Computed values

Task: estimate the ωB97M-V//ωB97X-D3(BJ) (ωB97X-V for some structures) result for the product complex of the gas-phase reaction MoCl5 + Si(NH2)3 → MoCl4 + SiCl(NH2)3 (triplet; second reactant: a molecular model of a K centre, which is a threefold Si with an unpaired electron; surface modeled: silicon nitride) (remark: not checked against measurements).
Answer: enthalpy relative to the separated reactants at 298 K -478.7 kJ mol⁻¹

Q: What does PBE0-D3(BJ)//ωB97X-D3(BJ) give for the entrance-channel complex of the gas-phase ZnCl2 + SiH3 → ZnCl + SiH3Cl abstraction (calculated as a doublet) (remark: not checked against measurements)?
A: The enthalpy relative to the separated reactants at 298 K is -35.9 kJ mol⁻¹.

Q: What does ωB97M-V//ωB97X-D3(BJ) give for the precursor complex in the gas-phase ligand metathesis of Co(CH2CHCH2)(CO)3 with BH3 giving CoH(CO)3 and BH2CH2CHCH2 (singlet spin state) (remark: not checked against measurements)?
A: The enthalpy relative to the separated reactants at 298 K is -40.2 kJ mol⁻¹.

Task: estimate the PBE0-D3(BJ)//ωB97X-D3(BJ) result for an intermediate formed when TiBr4 undergoes gas-phase ligand exchange with Al(C2H5)3 to yield Ti(C2H5)Br3 and Al(C2H5)2Br (spin multiplicity 1, containing both the breaking and the forming bonds) (remark: not checked against measurements).
Answer: enthalpy relative to the separated reactants at 298 K -54.2 kJ mol⁻¹

Q: What does PW6B95-D3(BJ)//ωB97X-D3(BJ) give for the reactant complex of the gas-phase abstraction Zn(C2H5)2 + CH3 → Zn(CH3CH)(C2H5) + CH4 (doublet) (remark: not checked against measurements)?
A: The enthalpy relative to the separated reactants at 298 K is -14.7 kJ mol⁻¹.

Q: What does ωB97M-V//ωB97X-D3(BJ) give for the reactant complex of the gas-phase protolysis ScCl3 + HI → ScCl2I + HCl (singlet) (remark: not checked against measurements)?
A: The enthalpy relative to the separated reactants at 298 K is -53.6 kJ mol⁻¹.

Q: What does ωB97M-V//ωB97X-D3(BJ) give for the gas-phase pre-insertion complex of MoOCl4 and SiCl2 leading to MoO(SiCl3)Cl3 (singlet spin state) (remark: not checked against measurements)?
A: The enthalpy relative to the separated reactants at 298 K is -32.0 kJ mol⁻¹.

Q: What does PW6B95-D3(BJ)//ωB97X-D3(BJ) give for the reactant complex (RC) of the protolysis ScBr3(g) + CH3OH(g) → Sc(CH3O)Br2(g) + HBr(g) (singlet spin state) (remark: not checked against measurements)?
A: The enthalpy relative to the separated reactants at 298 K is -134.0 kJ mol⁻¹.

Task: estimate the PBE0-D3(BJ)//ωB97X-D3(BJ) result for the reactant complex of the gas-phase protolysis WF6 + (CH3)3CNH2 → W((CH3)3CNH)F5 + HF (singlet) (remark: not checked against measurements).
Answer: enthalpy relative to the separated reactants at 298 K -48.9 kJ mol⁻¹

Q: What does PBE0-D3(BJ)//ωB97X-D3(BJ) give for the encounter complex of IrCl(CO)2 and HCl en route to the oxidative-addition product IrHCl2(CO)2 in the gas phase (singlet spin state) (remark: not checked against measurements)?
A: The enthalpy relative to the separated reactants at 298 K is -71.7 kJ mol⁻¹.

Task: estimate the r2SCAN-D4//ωB97X-D3(BJ) result for the reactant complex of the gas-phase abstraction Ir(MeCp)(chd) + Cl → Ir(cyclo[C(CH2)CHCHCHCH])(chd) + HCl (doublet; chd: 1,3-cyclohexadiene) (remark: not checked against measurements).
Answer: enthalpy relative to the separated reactants at 298 K -145.9 kJ mol⁻¹

Q: What does r2SCAN-D4//ωB97X-D3(BJ) give for the product adduct in the gas-phase ligand-exchange reaction of SnCl4 with AlH3 to give SnHCl3 and AlH2Cl (singlet spin state) (remark: not checked against measurements)?
A: The enthalpy relative to the separated reactants at 298 K is -145.0 kJ mol⁻¹.